| formula | symmetry | method | result |
|---|---|---|---|
| ZnYb2S4 | Pnma, orthorhombic | r²SCAN | DOS(EF) (with SOC) 0.40 per eV per atom |
| bismuth scandium oxide (BiScO3) | C2/c, monoclinic | r²SCAN | per-atom electron population of the occupied Bi(6s) states 1.7; occupied Bi 6s band centre relative to the VBM -7.95 eV; per-atom electron population of the occupied Bi(6p) states 1.4; occupied Bi 6p band centre relative to the VBM -3.20 eV; per-atom electron population of the occupied Sc(3d) states 1.2; occupied Sc 3d band centre relative to the VBM -2.65 eV |
| Gd3MnGaS7 | P63 | r²SCAN | calculated direct band gap 1.78 eV |
| RuTa3 | P4/mmm, tetragonal | r²SCAN | Ta–Ru nearest-neighbor distance 2.77 Å; dNN(Ta–Ta) 2.82 Å |